Simulation summary

otherwise hydrogen-covered (110) surface of silicon, reaction Br* + H* → HBr(g) (recombinative desorption) at two top atoms that face each other across a trough (Si-Br and Ge-H), computational cell spanning 1.25 nm^2 / r2SCAN+rVV10 (remark: its k-points omit Γ, so the gap may be too wide) / top of the slab's occupied states referenced to vacuum before the step -5.46 eV / lowest unoccupied eigenvalue of the slab prior to the step (E_vac = 0) -3.39 eV / ε_HOMO of the product slab relative to the vacuum level after removal of any volatile product -5.06 eV / position of the reacted slab's lowest empty electronic state relative to E_vac after release of any product gas -4.03 eV
pristine (111) facet of bixbyite-phase In2O3, etch step SOCl2(g) → Cl (on 2 In) + SOCl (on 1 In and 1 O), with the surface's In-O parted (SOCl2 breaking its S-Cl bond), lateral cell size: 1.78 nm² / r2SCAN+rVV10 / highest occupied orbital energy of the initial slab on the absolute vacuum scale -6.52 eV / vacuum-referenced lowest unoccupied eigenvalue of the slab prior to the step -5.13 eV / Δμ⊥ per cell (initial surface → TS, outward positive) -0.39 e Å
amorphous Si2N2O with NH2, OH and NH surface densities of 1.7, 3.4 and 3.4 nm⁻², respectively, etch step (*NH)(*O)SiF2 + HF(g) + NH3(g) → (*NH)SiF3 + *OH + NH3(g) (HF breaking the Si-O back bond, with NH3 as the proton's relay; once the site has reacted with 1 HF), at the Si whose 1.62 Å bond ruptures, initially bound to F at 1.58 and 1.60 Å, O at 1.62 Å and N at 1.68 Å, lateral cell area 1.18 nm² / r2SCAN+rVV10 (remark: one patch of a glass that a learned potential made; one site of one small amorphous model; the surface is metastable, as it has a lower form) / highest occupied orbital energy of the initial slab on the absolute vacuum scale -5.51 eV / vacuum-referenced lowest unoccupied eigenvalue of the slab prior to the step -1.11 eV
β-Si3N4(0001) terminated with 6.0 NH2 and 6.0 NH groups per nm², reaction N-H* + N-Zr(C5H5)(NMe2)2* → (N)2Zr(C5H5)(NMe2)* + HNMe2 (later ligand exchange; following N-H* + ZrCp(NMe2)3 → N-Zr(C5H5)(NMe2)2* + HNMe2; the grafted Zr is bonded to one NH of the surface), computational cell spanning 1.50 nm^2 / r2SCAN+rVV10 (remark: may be largely strain) / ε_HOMO of the product slab relative to the vacuum level after removal of any volatile product -4.54 eV / position of the reacted slab's lowest empty electronic state relative to E_vac after release of any product gas -0.86 eV / change in outward dipole moment per cell from the pre-reaction to the post-reaction surface (any gaseous product removed) -0.16 e Å
amorphous Al2O3 with no adsorbates or capping groups, etch step CCl4(g) → CCl3 (near the surface, with no covalent bond to it) + Cl (on 1 Al), with the surface's Al-O formed, where the CCl3 is held as a cation (CCl4 breaking its C-Cl bond), lateral cell size: 1.11 nm² / r2SCAN+rVV10 (remark: one patch of a glass that a learned potential made) / highest occupied orbital energy of the initial slab on the absolute vacuum scale -7.20 eV / vacuum-referenced lowest unoccupied eigenvalue of the slab prior to the step -2.90 eV / Δμ⊥ per cell (initial surface → TS, outward positive) 0.63 e Å
bare amorphous InGaZnO4, etch step *GaCl + *O + HCl(g) → *GaCl-Cl + *O-H (HCl splitting its H-Cl bond; once the site has reacted with 1 HCl), at a site with one Ga that starts bonded to O at 1.82, O at 1.85, O at 1.87 and Cl at 2.14 Å, 1.16 nm² cell / r2SCAN+rVV10 (remark: one patch of a glass that a learned potential made) / highest occupied orbital energy of the initial slab on the absolute vacuum scale -7.44 eV / vacuum-referenced lowest unoccupied eigenvalue of the slab prior to the step -5.62 eV
OH-terminated α-cristobalite SiO2(101) with 4.9 OH nm⁻² as single silanols, reaction O-BMe2* + NH3 → O-BMe(NH2)* + CH4 (co-reactant's ligand exchange; following O-H* + BMe3 → O-BMe2* + CH4; the grafted B is bonded to one O of the surface), computational cell spanning 1.63 nm^2 / r2SCAN+rVV10 / ε_HOMO of the product slab relative to the vacuum level after removal of any volatile product -7.15 eV / position of the reacted slab's lowest empty electronic state relative to E_vac after release of any product gas -1.21 eV / change in outward dipole moment per cell from the pre-reaction to the post-reaction surface (any gaseous product removed) 0.33 e Å
clean (110) face of GeO2 in the tetragonal rutile structure, etch step *GeBr + HBr(g) → *GeBr-Br + H (on 1 O) (HBr splitting its H-Br bond; once the site has reacted with 1 HBr), lateral cell size: 1.07 nm² / r2SCAN+rVV10 (remark: sensitive to the slab's thickness) / highest occupied orbital energy of the initial slab on the absolute vacuum scale -7.97 eV / vacuum-referenced lowest unoccupied eigenvalue of the slab prior to the step -5.82 eV
monolayer WSe2, etch step ClF3(g) → ClF2 (near the surface, with no covalent bond to it) + F (on 1 Se), where the ClF2 is held as an anion (ClF3 breaking its Cl-F bond), lateral cell size: 1.51 nm² / r2SCAN+rVV10 (remark: its k-points omit Γ, so the gap may be too wide) / highest occupied orbital energy of the initial slab on the absolute vacuum scale -5.40 eV / vacuum-referenced lowest unoccupied eigenvalue of the slab prior to the step -3.58 eV
slab of Si(110) whose top-layer atoms are each capped with one H, etch step (*Si)(*SiH)2SiH + H(g) → Si-H-Si, with the radical bridging the two atoms whose bond has parted (H• breaking the Si-Si chain bond), lateral cell size: 1.25 nm² / r2SCAN+rVV10 (remark: its k-points omit Γ, so the gap may be too wide) / highest occupied orbital energy of the initial slab on the absolute vacuum scale -5.31 eV / vacuum-referenced lowest unoccupied eigenvalue of the slab prior to the step -3.23 eV / position of the slab's highest occupied electronic level after the step and loss of any gaseous product (vacuum level set to zero) -3.96 eV / bottom of the slab's unoccupied states relative to vacuum at the end of the step, with any evolved gas removed -3.35 eV
4H-SiC(0001) with 1 ML H (one per top Si), reaction Si-H* + WF6 → Si-WF5* + HF (ligand exchange on a hydrogen-ended surface), computational cell spanning 0.98 nm^2 / r2SCAN+rVV10 (remark: on the hexagonally stacked one of this polytype's two terraces) / top of the slab's occupied states referenced to vacuum before the step -6.13 eV / lowest unoccupied eigenvalue of the slab prior to the step (E_vac = 0) -3.29 eV / Δμ⊥ per cell (TS minus unreacted surface, positive toward vacuum) -0.29 e Å
slab of Ge(111) whose top-layer atoms are each capped with one H, etch step (*Ge)SiHF2 + HF(g) + H2O(g) → *GeH + H2O(g) + SiHF3(g) (HF breaking the last Si-Ge back bond, with H2O as the proton's relay), lateral cell size: 1.25 nm² / r2SCAN+rVV10 (remark: its k-points omit Γ, so the gap may be too wide; other bonds change too) / position of the slab's highest occupied electronic level after the step and loss of any gaseous product (vacuum level set to zero) -4.69 eV / bottom of the slab's unoccupied states relative to vacuum at the end of the step, with any evolved gas removed -3.20 eV
amorphous Ta2O5 with 4.7 OH per nm², reaction O-AlMe2* + H2O → O-AlMe(OH)* + CH4 (co-reactant's ligand exchange; following O-H* + AlMe3 → O-AlMe2* + CH4; the grafted Al is bonded to one O and one OH of the surface), 1.27 nm² cell / r2SCAN+rVV10 (remark: one patch of a glass that a learned potential made) / top of the slab's occupied states referenced to vacuum before the step -6.00 eV / lowest unoccupied eigenvalue of the slab prior to the step (E_vac = 0) -3.55 eV / ε_HOMO of the product slab relative to the vacuum level after removal of any volatile product -6.12 eV / position of the reacted slab's lowest empty electronic state relative to E_vac after release of any product gas -3.16 eV
NH2/H-terminated GaN(10-10) (one NH2 per surface Ga, one H per surface N), reaction NH2* + MeOH → OMe* + NH3 (surface group's replacement), computational cell spanning 0.99 nm^2 / r2SCAN+rVV10 / ε_HOMO of the product slab relative to the vacuum level after removal of any volatile product -5.13 eV / position of the reacted slab's lowest empty electronic state relative to E_vac after release of any product gas -2.57 eV / change in outward dipole moment per cell from the pre-reaction to the post-reaction surface (any gaseous product removed) -0.03 e Å
clean InP(110), reaction As4(g) → As4* (adsorption of a growth species), 1.47 nm² cell / r2SCAN+rVV10 (remark: its k-points omit Γ, so the gap may be too wide) / slab HOMO level before adsorption, relative to the vacuum level -5.62 eV / lowest unoccupied orbital energy of the substrate slab before adsorption, relative to vacuum -3.66 eV / post-adsorption slab HOMO vs. E_vac -5.27 eV / LUMO level of the slab with the molecule adsorbed (vacuum level = 0) -3.39 eV
hydroxylated monoclinic HfO2(-111), with 2.3 terminal OH, 2.3 bridging OH and 2.3 H2O per nm², reaction O-H* + Si2Cl6 → O-Si(SiCl3)Cl2* + HCl (first ligand exchange; SiCl3 = trichlorosilyl), 1.31 nm² cell / r2SCAN+rVV10 (remark: other bonds change too) / ε_HOMO of the product slab relative to the vacuum level after removal of any volatile product -6.77 eV / position of the reacted slab's lowest empty electronic state relative to E_vac after release of any product gas -1.94 eV / change in outward dipole moment per cell from the pre-reaction to the post-reaction surface (any gaseous product removed) -0.16 e Å